Simulation summary

Q: What does r2SCAN meta-GGA give for ScCo3 (space group Pm-3m)?
A: The volume per atom is 12.8 Å3/atom.

Q: What does evGW0 give for MgZrN2 (space group R-3m)?
A: The calculated band-gap energy is 2.22 eV.

Task: estimate the r2SCAN+rVV10 result for Bi2GeTe4 (space group R-3m).
Answer: minimum site-exchange energy of two unlike atoms 0.14 eV

Task: estimate the DD-RSH-CAM result for CsNdZnTe3 (space group Cmcm) (remark: 4f levels left out).
Answer: calculated band-gap energy 2.49 eV

Q: What does r2SCAN meta-GGA give for the stannite-type Cu2ZnGeSe4 (001) surface?
A: The ionisation energy is 4.85 eV.

Q: What does r2SCAN meta-GGA give for CaFe4As3 (space group Pnma)?
A: The equilibrium crystal shape (ECS) elongation is 1.24, the degree of flatness of the equilibrium particle shape is 1.059, the area fraction of the dominant facet family in the Wulff shape is 31 %, the area-averaged γ of the equilibrium crystal shape (ECS) is 0.89 J m⁻², the E_form (5 nm NP) is -0.277 eV/atom and the equilibrium morphology sphericity is 0.94.

In experiments on BaTa2O6 (orthorhombic), the band gap is 4.1 eV.
Task: estimate the HSE06 hybrid DFT result for BaTa2O6 (space group P4/m).
Answer: calculated band-gap energy 3.84 eV

In the lab, NbSe2 (P63/mmc) shows a band gap of 0 eV (2H, a metal, no gap).
Task: estimate the r2SCAN+rVV10 result for 2H-NbSe2.
Answer: calculated band-gap energy 0.00 eV

Q: What does RPBE give for alpha2-Au3Zn?
A: The H adsorption energy (RPBE) is 0.24 eV, the energy of adsorption of OH (GGA-RPBE) is 0.53 eV and the RPBE-calculated ΔE_ads(H) − ΔE_ads(OH) is -0.30 eV.

Q: What does r2SCAN meta-GGA give for HgZnS2 (space group R3m)?
A: The density is 6.06 g/cm^3, the energy above the convex hull of competing phases is 53 meV per atom and the cohesive energy is 2.52 eV/atom.

Task: estimate the the study of adsorption in HSE06+D4 (starting from r2SCAN's structures) result for the (210) surface of TbNi2Zn9 (space group I41/amd).
Answer: adsorption energy E_ads of OH calculated using HSE06 with the D4 dispersion correction -1.64 eV, HSE06-D4 E_ad of Cl -2.43 eV and HSE06+D4 adsorption energy difference ΔE_Cl* − ΔE_OH* -0.79 eV

Task: estimate the HSE06 hybrid DFT result for NaAlSi2O6 jadeite.
Answer: calculated band-gap energy 7.50 eV

Q: What does r2SCAN+U+rVV10 give for the SrCuF4 (100) surface (space group I4/mcm)?
A: The specific surface energy is 0.72 J m⁻².

Task: estimate the r2SCAN meta-GGA result for the (411) surface of V5Si3 (space group I4/mcm).
Answer: specific surface energy 2.63 J m⁻²

Task: estimate the r2SCAN meta-GGA result for a neutral N vacancy in Sc5HfN4 (space group C2/m) (N-rich).
Answer: E_form 4.54 eV

Task: estimate the r2SCAN+U+rVV10 result for the 2H-YCuO2 (10-10) surface (space group P63/mmc).
Answer: ionisation energy 5.20 eV